Calculated properties

Within DD-RSH-CAM, Cd2HgSSe2 in P1 is found to have a computed band gap of 1.28 eV.

The (100) surface plane of Mg5Se4Te in I-4m2 (film 6.4 angstroms in thickness) was studied in WC, where its ionization energy equals 5.32 eV.

A sheet of Ga2InTe2Se in Cm (thickness 1 layer) was studied in rev-vdW-DF2, where its electron affinity equals 3.99 eV.

Within DFT-PBEsol, the (010) surface plane of Bi3TeSe3 in P21/m (film 6.1 angstroms in thickness) is found to have a computed band gap of 0.00 eV.

Within MS2, GaNbMg14 in P-6m2 is found to have a density of states within about 0.4 eV of the Fermi level of 0.462 states/eV per atom.

Within hybrid DFT (HSE06), a neutral Nb vacancy (next to 4 C and 1 N) in TiNbCN in P-6m2 (36-atom cell, from the pure elements) (remark: doubtful: it includes the strain energy of another functional's geometry) is found to have a formation energy of 4.44 eV.

RhKSe2 in C2/m was studied in DFT-PBEsol, where its volume equals 22.6 Å³ per atom.

cubic perovskite FeBaO3 was studied in SCAN, where its density of states within about 0.4 eV of the Fermi level equals 0.181 states/eV per atom, its spin polarisation near the Fermi level equals 20.82 % and its largest spin moment on one atom equals 3.448 μB.

NiCaSb2 in P4/nmm was studied in mBEEF (remark: doubtful: it includes the strain energy of another functional's geometry), where its formation energy equals -0.61 eV per atom.

The (010) surface plane of ScGdO3 in P21/m (film 7.7 angstroms in thickness) was studied in hybrid DFT (HSE06), where its electron affinity equals 1.12 eV.

Within DFT-PBEsol, a neutral La vacancy in LaTa2Ir2 in I4/mmm (25-atom cell, from the pure elements) is found to have a formation energy of 4.17 eV.

Within DFT (LDA), the (010) surface of In2GaP2As in Cm (4.1 Å film) is found to have an electron affinity of 3.63 eV.

A sheet of Sn3Ge2Se10 in C2/m (2 layers thick) was studied in PBEsol+D3(BJ), where its ionization energy equals 5.68 eV.

A H_i[0] center in La2CaSe4 in P2/m (vs. pure elements, 28 atoms/cell) was studied in PET-OMat-S (machine-learned potential), where its formation energy equals 0.90 eV.

Within DFT (r2SCAN), the (100) surface plane of Ti4NO in I41md (film 10.4 angstroms in thickness) is found to have a surface energy of 2.45 J/m².

Within DFT (r2SCAN), a H_i[0] center in Ga2Hf8C3N3 in P-3m1 (periodic cell with 48 atoms) is found to have a largest shift of a host atom of 0.311 Å.